Formula	Case	Functional	Remark	log10 of the upper-bound first-order rate constant (s⁻¹) in the high-pressure limit at 200 °C	log10 of the upper-bound first-order rate constant (s⁻¹) in the high-pressure limit at 300 °C	log10 of the upper-bound first-order rate constant (s⁻¹) in the high-pressure limit at 400 °C
the gas-phase reaction Ag(iPr-fmd) → Ag + iPr-fmd	iPr-fmd: N,N'-diisopropylformamidinato	a collision-limit estimate on ωB97M(2)//PBE0-D3(BJ)	not checked against measurements	-6.2	-2.1	0.8